Simulation summary

When cleavage along a (0001) plane doped with Mo at Ru sites in Ru (space group No. 194) (Mo coverage 3.95 atoms nm⁻² or 1 per 4 primitive 1×1 cells, no net cell charge, cleavage through a 2.13 Å interlayer gap) is calculated with RPBE on rescaled r²SCAN geometries (remark: not checked against measurements), the change in the work of rigid separation from the pure host value, per molybdenum atom is 0.12 eV, the ideal cleavage strength (rigid separation, estimated at the opening where the r2SCAN stress peaks) is 35.0 GPa and the relative change in cohesive strength vs. the pure crystal (estimated at the r2SCAN peak-stress separation) is 0.2 %.
When cleavage through a sheet of Mo on Ir sites in the (111) plane of Ir (space group Fm-3m) (3.91 Mo per nm² or 1 per 4 primitive cells of the plane, neutral cell, cut between atomic planes 2.22 Å apart) is calculated with r2SCAN (remark: not checked against measurements), the change in the work of rigid separation from the pure host value, per molybdenum atom is 0.48 eV, the ideal cleavage strength (rigid separation) is 43.8 GPa and the relative change in peak traction with respect to the pure crystal is 3.1 %.